Crystal	Symmetry	Theory	C$_{13}$ [GPa]	C$_{33}$ [GPa]	C$_{44}$ [GPa]	VRH Poisson's ratio	Longitudinal sound velocity v$_l$ (polycrystalline) [km/s]	Polycrystalline shear wave velocity [km/s]
ordered LiBa$_{0.5}$Sr$_{0.5}$As	P$\bar{3}$m1, No. 164	GGA-PBEsol	24.80	58.22	34.37	0.193	4.361	2.691